DFT results

the gas-phase reaction ZnMe(NMe2) → ZnHMe + MeN=CH2 was studied in ωB97M(2)//PBE0-D3(BJ) (remark: not checked against measurements), where its reaction enthalpy at 298 K equals 106.0 kJ/mol.
Within PBE0-D3(BJ), the gas-phase reaction WBr6 + SiH4 → WHBr5 + SiH3Br (remark: not checked against measurements) is found to have a reaction enthalpy at 298 K of -17.8 kJ/mol and a reaction entropy at 298 K and 1 bar of 57 J/(mol K).
the gas-phase abstraction Ru(EtCp)2 + OH → Ru(cyclo[C(CH2CH2)CHCHCHCH])(EtCp) + H2O was studied in ωB97M-V//ωB97X-D3(BJ) (remark: this method missed its lab check on transition metals' reaction enthalpies), where its reaction enthalpy at 298 K equals -68.4 kJ/mol, its Gibbs energy of reaction at 100 °C and 1 bar equals -74.7 kJ/mol, its Gibbs energy of reaction at 200 °C and 1 bar equals -76.8 kJ/mol, its Gibbs energy of reaction at 300 °C and 1 bar equals -79.2 kJ/mol and its Gibbs energy of reaction at 400 °C and 1 bar equals -81.6 kJ/mol.
Within rev-vdW-DF2//PBE0-D3(BJ), the gas-phase reaction cyclo[C(CH2CH3)(SiI3)CHCHCHCH] → cyclo[CHCHCHCHCI(CH2CH3)] + SiI2 (remark: not checked against measurements) is found to have a reaction enthalpy at 298 K of 239.0 kJ/mol.
Within ωB97M-V//ωB97X-D3(BJ), the formation of Mo(SiH₃)(OH)Cl₃ from MoOCl₃ and SiH₄ via gas-phase addition (remark: not checked against measurements) is found to have a reaction enthalpy at 298 K of 48.5 kJ/mol, a Gibbs energy of reaction at 100 °C and 1 bar of 102.0 kJ/mol, a Gibbs energy of reaction at 200 °C and 1 bar of 116.0 kJ/mol, a Gibbs energy of reaction at 300 °C and 1 bar of 129.5 kJ/mol and a Gibbs energy of reaction at 400 °C and 1 bar of 142.7 kJ/mol.
the gas-phase reaction H2O2 → H2 + O2 was studied in r²SCAN-D4//PBE0-D3(BJ) (remark: not checked against measurements), where its reaction enthalpy at 298 K equals 100.2 kJ/mol.
the gas-phase reaction RuOF2 → RuOF + F was studied in optB88-vdW//PBE0-D3(BJ) (remark: not checked against measurements; a ground state's spin is unsure), where its reaction enthalpy at 298 K equals 456.4 kJ/mol.
the gas-phase reaction BH2(OMe) → BH + MeOH was studied in ωB97M-V//PBE0-D3(BJ) (remark: not checked against measurements), where its reaction enthalpy at 298 K equals 499.4 kJ/mol, its Gibbs energy of reaction at 298 K and 1 bar equals 457 kJ/mol, its Gibbs energy of reaction at 500 K and 1 bar equals 427 kJ/mol and its Gibbs energy of reaction at 700 K and 1 bar equals 398 kJ/mol.
the gas-phase reaction Co(acac)2 → Co(acac)(CH3) + CH3C(O)CHCO (acac: acetylacetonate) was studied in rev-vdW-DF2//PBE0-D3(BJ) (remark: not checked against measurements), where its reaction enthalpy at 298 K equals 278.8 kJ/mol.
Within CCSD(T)//PBE0-D3(BJ), the gas-phase reaction InH2(SiMe3) → InH + SiHMe3 (remark: not checked against measurements) is found to have a reaction enthalpy at 298 K of 0.5 kJ/mol.
Within r²SCAN+rVV10//PBE0-D3(BJ), the gas-phase reaction Al(N(CH3)2)2Cp → Al(N(CH3)2)2 + Cp (remark: not checked against measurements) is found to have a reaction enthalpy at 298 K of 303.9 kJ/mol.
the gas-phase reaction SiCl(CH3)3 + Si(NH2)(OSiH3)3 → Si(CH3)3(NH2) + SiCl(OSiH3)3 (second reactant: a molecular model of an amino group on oxide; surface modeled: silicon oxynitride) was studied in CCSD(T)//ωB97X-D3(BJ) (remark: not checked against measurements), where its reaction enthalpy at 298 K equals 24.8 kJ/mol.
the gas-phase reaction Al(CH3CH(CH2)CH3)2(CH3) → Al(CH3CH(CH2)CH3)(CH3CHCH2)(CH3) + CH3 was studied in r²SCAN-D4//PBE0-D3(BJ) (remark: not checked against measurements), where its reaction enthalpy at 298 K equals 279.3 kJ/mol.
Within CCSD(T)//ωB97X-D3(BJ), the ligand redistribution TiBr₄(g) + SiH₂I₂(g) → TiBr₃I(g) + SiH₂BrI(g) (remark: not checked against measurements) is found to have a reaction enthalpy at 298 K of -2.1 kJ/mol.
Within r²SCAN-D4//PBE0-D3(BJ), the gas-phase reaction Ir(iPr-amd)(cod) + NH3 → Ir(NH2)(cod) + HiPr-amd (cod: 1,5-cyclooctadiene, iPr-amd: N,N'-diisopropylacetamidinato) (remark: not checked against measurements; a species has a lower, rearranged form) is found to have a reaction enthalpy at 298 K of 149.5 kJ/mol.
gas-phase ligand exchange between Co(TMEDA)Cl₂ and AlH₃ to give CoH(TMEDA)Cl and AlH₂Cl (tmeda: tetramethylethylenediamine) was studied in ωB97M-V//ωB97X-D3(BJ) (remark: not checked against measurements), where its reaction enthalpy at 298 K equals 17.7 kJ/mol, its Gibbs energy of reaction at 100 °C and 1 bar equals 8.2 kJ/mol, its Gibbs energy of reaction at 200 °C and 1 bar equals 5.2 kJ/mol, its Gibbs energy of reaction at 300 °C and 1 bar equals 2.1 kJ/mol and its Gibbs energy of reaction at 400 °C and 1 bar equals -1.0 kJ/mol.
Within PW6B95-D3(BJ)//ωB97X-D3(BJ), the gas-phase protolysis CoCl2 + HI → CoClI + HCl (remark: the same calculation in ωB97M-V missed its lab check on transition metals' reaction enthalpies) is found to have a reaction enthalpy at 298 K of -17.2 kJ/mol.
Within ωB97M(2)//PBE0-D3(BJ), the gas-phase reaction TeH(vinyl) → Te + C2H4 (remark: not checked against measurements; spin-orbit coupling is treated only roughly) is found to have a reaction enthalpy at 298 K of 73.1 kJ/mol.
Within ωB97M(2)//PBE0-D3(BJ), the gas-phase reaction Sn(NEtMe)4 → Sn(NHMe)(NEtMe)3 + C2H4 (remark: not checked against measurements) is found to have a reaction enthalpy at 298 K of 82.6 kJ/mol.
the ligand redistribution WOCl₄(g) + SiH₂Cl₂(g) → WH(O)Cl₃(g) + SiHCl₃(g) was studied in r²SCAN-D4//ωB97X-D3(BJ) (remark: not checked against measurements), where its reaction enthalpy at 298 K equals -9.1 kJ/mol.
Within ωB97M-V//ωB97X-D3(BJ), the gas-phase oxidative addition Ir(CH2CHCH2)(CO)3 + NH3 → IrH(CH2CHCH2)(NH2)(CO)3 (remark: this method missed its lab check on transition metals' reaction enthalpies) is found to have a reaction enthalpy at 298 K of 93.7 kJ/mol, a Gibbs energy of reaction at 100 °C and 1 bar of 146.4 kJ/mol, a Gibbs energy of reaction at 200 °C and 1 bar of 160.6 kJ/mol, a Gibbs energy of reaction at 300 °C and 1 bar of 174.7 kJ/mol and a Gibbs energy of reaction at 400 °C and 1 bar of 188.5 kJ/mol.
the gas-phase reaction HfCpEt3 → HfCpHEt2 + C2H4 was studied in ωB97M-V//PBE0-D3(BJ) (remark: not checked against measurements), where its reaction enthalpy at 298 K equals 116.0 kJ/mol, its Gibbs energy of reaction at 298 K and 1 bar equals 77 kJ/mol, its Gibbs energy of reaction at 500 K and 1 bar equals 47 kJ/mol and its Gibbs energy of reaction at 700 K and 1 bar equals 18 kJ/mol.
the gas-phase reaction of Pt(CH₃)₂ with N₂H₄ giving the oxidative-addition product Pt(CH₃)₂(NH₂)₂ was studied in PBE0-D3(BJ)//ωB97X-D3(BJ) (remark: the same calculation in ωB97M-V missed its lab check on transition metals' reaction enthalpies), where its reaction enthalpy at 298 K equals -112.0 kJ/mol.
the gas-phase reaction Mg(iBu)2 → MgH(iBu) + Me2C=CH2 was studied in ωB97M-V//PBE0-D3(BJ) (remark: not checked against measurements), where its reaction enthalpy at 298 K equals 85.5 kJ/mol, its Gibbs energy of reaction at 298 K and 1 bar equals 34 kJ/mol, its Gibbs energy of reaction at 500 K and 1 bar equals -4 kJ/mol and its Gibbs energy of reaction at 700 K and 1 bar equals -42 kJ/mol.